Calculated properties

We ran r²SCAN on a (010) slab of Al3AsS3 [Cm] and found that its surface formation energy is 0.60 J/m2.

When the (103) surface of In16O17 [I-4m2] is calculated with r²SCAN (remark: may be polar), the surface formation energy is 0.74 J/m2.

When a (01-15) slab of BaPbLuTaO6 [R3] is calculated with r²SCAN, the surface formation energy is 1.14 J/m2.

When a (0001) slab of thulium niobium oxide (TmNb3O6) [P6322] is calculated with r²SCAN (remark: may be polar), the surface formation energy is 2.19 J/m2.